An O atom (bonded to 3 In; 3.53 Å from the defect) at interstitial H (charge -1; as H on metal; nearest metals Zn at 1.6 Å, In at 2.0 Å, In at 3.3 Å, In at 3.3 Å and Zn at 3.4 Å) in amorphous In-Ga-Zn oxide (In:Ga:Zn = 5:1:6) was studied in r2SCAN (remark: not checked against measurements; a learned potential made the glass; usually not the lowest form at this charge; without the cell's charged background, about 0.2 eV higher per unit of positive charge; with the core hole its sign may differ), where its initial-state contribution to the O 1s binding energy shift from the average over O atoms in the defect-free film equals -0.18 eV and its initial-state contribution to the O 1s binding energy shift, referenced to the same atom with no defect present equals 0.12 eV.
a shorted capacitor of wurtzite ZnO (0001) between Ti(0001) electrodes (8 cation planes thick, hcp Ti strained to fit the film, single domain) was studied in r²SCAN+rVV10 (remark: not checked against measurements), where its minimum principal strain of the electrode matched to the film (tensile positive) equals -4.5 % and its major principal strain imposed on the electrode to fit the film (positive in tension) equals -4.5 %.
heavily doped AlSb (F-43m) with 1.56% substitution of Sb by Si ([Si] = 2.7×10²⁰ cm⁻³) (neutral dopants in a periodic supercell, lattice constants fixed at the undoped r2SCAN+rVV10 values, without SOC) was studied in TASK on r²SCAN geometries (remark: not checked against measurements), where its Fermi level penetration into the valence band (rigid bands of the pure host, same hole density) equals 0.115 eV and its N(E<sub>F</sub>) of the undoped host with rigid bands at the same hole concentration equals 3.5e+21 per eV per cm³.
Within r²SCAN molecular dynamics, a primary F recoil in AlF<sub>3</sub> (α-AlF<sub>3</sub>, recoil atom with 2 Al neighbours, 176 atoms, 0 K, launched along [-0.58 -0.37 0.94 1] at 82° to the nearest bonded neighbour, passing 0.9 Å from the F atom 2.8 Å along the track) is found to have a peak kinetic energy of any non-PKA atom (11.9 eV recoil) of 3.5 eV, a peak kinetic energy of any non-PKA atom (14.3 eV recoil) of 4.7 eV, a peak kinetic energy of any non-PKA atom (17.2 eV recoil) of 5.9 eV, a peak kinetic energy of any non-PKA atom (18.8 eV recoil) of 6.6 eV and a peak kinetic energy of any non-PKA atom (20.6 eV recoil) of 7.3 eV.
Within r²SCAN+rVV10, a surface Rh atom (bonded to 9 Rh, and to Cl of the adsorbate; level with the adsorbate-free surface's top heavy atom; one of 5 alike) beside reacted GaCl3 (split into ClGa (on Rh) and 2 × Cl (on Rh)) on clean Rh(111) surface (areal coverage of 1.01 per square nanometer) (remark: other products may be lower) is found to have a minimum Rh–Rh bond length of 2.62 Å, a max. Rh-Rh bond distance of 2.77 Å and a surface–adsorbate Rh–Cl bond length of 2.42 Å.
Within HSE06, a V_O–2H complex near the interface of the HfO<sub>2</sub>/SiO<sub>2</sub> stack with Si<sub>0.75</sub>Ge<sub>0.25</sub>(001) strained to Si (on the amorphous SiO<sub>2</sub> side, 1.3 Å from interface 1 between SiO<sub>2</sub> and the top (001) face of Si<sub>0.75</sub>Ge<sub>0.25</sub>) (remark: one site in one model; shallow levels aren't counted) is found to have a stable charge state q for E<sub>F</sub> anywhere in the Si<sub>0.75</sub>Ge<sub>0.25</sub> band gap of 0.00 e.
A C atom (in C4H13N2Si; bonded to 3 H and N; one of 4 alike) of the adsorbed product of the step O-H* + SiH(NMe2)3 → O-SiH(NMe2)2* + HNMe2 on Ge(100)-(2×1) slab with one OH at the same end of every dimer in a row and one H at the opposite end (areal coverage of 0.78 per square nanometer) was studied in HSE06 ΔSCF on r²SCAN+rVV10 geometries (remark: its lab check passed, but had no case like this; the product may have lower forms), where its binding energy E<sub>b</sub> of the carbon 1s level with respect to the vacuum level of the surface without adsorbates (calibrated to one measured line) equals 290.59 eV.
The Ca-Cl pair (Ca<sub>Ga</sub>–Cl<sub>O</sub>) in β-Ga<sub>2</sub>O<sub>3</sub> (global-minimum configuration found for each charge state) was studied in HSE06 (remark: not checked against measurements), where its trap level E<sub>t</sub> − E<sub>v</sub> (+/0) equals 0.49 eV, its pressure coefficient of ε(+1/0) − E<sub>V</sub> equals -9 meV/GPa and its pressure derivative of the (+1/0) level depth below the conduction-band minimum equals 56 meV/GPa.
a single Na adatom on Si(111), with one H on each top Si atom was studied in rev-vdW-DF2 (remark: the same calculation in r2SCAN+rVV10 missed its lab check on metal adatoms), where its energy of adsorption from the free atom (negative for stable adsorption) equals -0.733 eV.
Co interstitial in a-MgSiO<sub>3</sub> (averaged over cells with only the lowest-energy site of each counted) was studied in DD-PBE0 on r²SCAN geometries (remark: not checked against measurements; a learned potential made the glass), where its trap level E<sub>t</sub> − E<sub>v</sub> (3+/2+) equals 1.23 eV, its trap level E<sub>t</sub> − E<sub>v</sub> (2+/+) equals 4.81 eV and its trap level E<sub>t</sub> − E<sub>v</sub> (+/-) equals 5.96 eV.
A freestanding 0.76 nm (10-10) film of Ti in #194 (6 atomic layers, both surfaces Ti-terminated and cleaved 0.85 Å above the next layer, T = 300 K, transport along [1-210]) was studied in PBEsol on rescaled r²SCAN geometries (remark: not checked against measurements; a lower magnetic state may have been missed; the relaxation wasn't fully converged; functionals differ widely on its moments), where its ballistic-limit G/W equals 10.3 G₀/nm, its Sharvin conductance per unit area equals 1.06 ×10¹⁵ S/m², its per-area ballistic conductance ratio (G/A)/(G/A)_bulk equals 1.63, its conductivity ratio σ/σ<sub>bulk</sub> assuming equal, constant relaxation times equals 1.23 and its majority-spin fraction of the ballistic conductance equals 54 %.
Randomly placed Zn atoms on Si sites in TiSi2 in Fddd (6.2 per 100 lattice sites, or 9% of the Si sites) was studied in r²SCAN on PBEsol geometries, where its approximate percentage of the projected density of states at E<sub>F</sub> on Ti atoms equals 81 %, its approximate percentage of the projected density of states at E<sub>F</sub> on Si atoms equals 15 % and its approximate percentage of the projected density of states at E<sub>F</sub> on Zn atoms equals 4 %.
Within rev-vdW-DF2, Ru(CO)4 adsorbed on Al-terminated RuAl(100) precovered with 7.4 CO per nm² (1.07 nm² cell) (remark: this method missed its lab check on clean surfaces; an adsorbed state may be short-lived; it may split as it lands) is found to have a change in E<sub>ads</sub> with respect to the pristine surface (positive = less strongly bound) of 0.66 eV.
An In atom (bonded to 5 O; 2.66 Å from the defect) at an O vacancy (charge +2; the missing O was bonded to 4 In; nearest metals In at 2.5 Å, In at 2.5 Å, In at 2.5 Å, In at 2.7 Å and In at 3.5 Å) in amorphous In2O3 was studied in r2SCAN (remark: such values missed their lab check, which had only other elements; a learned potential made the glass; the sign means little, as η is near 1), where its ¹¹⁵In NMR quadrupolar coupling parameter C_Q equals -266 MHz and its EFG asymmetry parameter η equals 0.99.
magnesium-doped Hf<sub>0.25</sub>Zr<sub>0.75</sub>O<sub>2</sub> in the polar Pca2_1 phase, Mg on 6.25% of cation sites with compensating V_O on 3.12% of O sites (unstressed, disorder represented by a single Zr<sub>23</sub>Hf<sub>7</sub>Mg<sub>2</sub>O<sub>62</sub> quasirandom cell) was studied in r²SCAN+rVV10, where its density equals 6.771 g/cc and its ω<sub>eff</sub> of the polar phonons equals 297 cm^-1.
Ir interstitial in a-MgSiO<sub>3</sub> (q = +2, midgap Fermi level, mean over the most stable site in each supercell) was studied in HSE06 on r²SCAN geometries (remark: not checked against measurements; a learned potential made the glass), where its solution energy referenced to the isolated Ir atom equals -2.04 eV.
gaseous Ru(acac)(CO)2 (name: (acetylacetonato)dicarbonylruthenium) was studied in G0W0@ωB97X-D3(BJ)//ωB97X-D3(BJ) (remark: not checked against measurements), where its vertical ionization energy from occupied level 13 (counted from the HOMO, degenerate levels as one) equals 14.5 eV, its vertical ionization energy from occupied level 14 (counted from the HOMO, degenerate levels as one) equals 14.7 eV, its vertical ionization energy from occupied level 15 (counted from the HOMO, degenerate levels as one) equals 15.1 eV, its vertical ionization energy from occupied level 16 (counted from the HOMO, degenerate levels as one) equals 15.1 eV, its vertical ionization energy from occupied level 17 (counted from the HOMO, degenerate levels as one) equals 15.3 eV and its vertical ionization energy from occupied level 18 (counted from the HOMO, degenerate levels as one) equals 15.4 eV.
An ordered alloy with Ga on 1 of 16 Cu sites in Cu in Fm-3m (neutral Cu15Ga cell of symmetry Im-3m, in tension along [110], other stresses relaxed) was studied in r2SCAN (remark: not checked against measurements; earlier instabilities weren't tested), where its theoretical tensile strength, taken at the first true-stress peak equals 4.96 GPa, its nominal tensile strain at the stress maximum equals 6.9 % and its relative change in theoretical tensile strength σ<sub>th</sub> vs. the pure host equals -8.8 %.
Within PBEsol ΔSCF on r²SCAN+rVV10 geometries, a Cl atom (in Cl3Ti; bonded to Ti) of the adsorbed product of the step N-H* + TiCl4 → N-TiCl3* + HCl on NH<sub>2</sub>/H-terminated AlN(10-10) (one NH<sub>2</sub> on each top-layer Al, one H on each top-layer N) (areal coverage of 1.08 per square nanometer) (remark: its lab check passed, but had no case like this; the product may have lower forms) is found to have a binding energy E<sub>b</sub> of the chlorine 2p3/2 level with respect to the vacuum level of the surface without adsorbates (calibrated to one measured line) of 201.44 eV.
Within HSE06 ΔSCF, an O atom (bonded to 1 H at 0.97 Å, 1 Si at 1.70 Å and 1 Hf at 2.21 Å; bonded to the added H; 0.9 Å into the amorphous SiO2 from the interface) at interstitial H (charge +1; 1.7 Å into the amorphous SiO2 from the interface) in a stack of non-crystalline Hf<sub>0.5</sub>Zr<sub>0.5</sub>O<sub>2</sub> layer over a non-crystalline SiO<sub>2</sub> underlayer (remark: atoms' shifts narrowly missed their lab check; one small model of the interface; includes this model's interface dipole) is found to have a core-level shift (CLS) of O 1s from its mean binding energy inside the pristine (defect-free) amorphous Hf<sub>0.5</sub>Zr<sub>0.5</sub>O<sub>2</sub> of 3.63 eV.
a near-interface As dangling bond backed by Al, Ga and In (one each) in an Al<sub>2</sub>O<sub>3</sub> on As-terminated In<sub>0.5</sub>Ga<sub>0.5</sub>As(001) stack (1.1 Å into the In0.5Ga0.5As from interface 1, the upper As-terminated (001) face of In0.5Ga0.5As against Al2O3, total charge 0, reaction: among the atoms of As• + NH3, a step that breaks As-As and N-H and forms As-H and As-N) was studied in LC-ωPBE (remark: one path at one site in one model; an end point may not be fully relaxed; not checked against measurements), where its reaction energy (negative = exothermic) equals 0.63 eV.
Within RPBE on r²SCAN geometries, substitutional Zr on the W site in amorphous W<sub>2</sub>C (avg. over sites) (remark: not checked against measurements; a learned potential made the glass) is found to have a site-substitution energy against elemental bulk Zr and W of -1.09 eV.
The S-vacancy pair (S<sub>O</sub>–V<sub>Hf</sub>) in m-HfO<sub>2</sub> (charge -1, spin 1/2, on the O site with 3 Hf at a mean 2.08 Å, about C1 symmetry, nucleus: Hf with 7 O at 1.98 to 2.24 Å, 3.82 Å from the atom with the most spin) was studied in HSE06 (remark: this charge is never the stable one; the isotropic part lacks core polarization), where its isotropic hyperfine coupling constant of ¹⁷⁷Hf equals -1.93 MHz and its axial part (A∥ − A<sub>iso</sub>)/2 of the ¹⁷⁷Hf hyperfine tensor equals 0.77 MHz.
Si<sub>2</sub>H<sub>6</sub> on Co/Si-terminated CoSi(100) with preadsorbed acac (2.6 nm⁻²) (1.56 nm² cell, acac: acetylacetonate) was studied in optB88-vdW//rev-vdW-DF2 (remark: the same calculation in rev-vdW-DF2 missed its lab check on clean surfaces; the surface itself rearranges; the layer rearranges into a higher form than its reference, and a lower one may exist; it may split as it lands; an adsorbed state may be short-lived; the clean surface's cell may differ in width), where its change in E<sub>ads</sub> with respect to the pristine surface (positive = less strongly bound) equals 1.44 eV.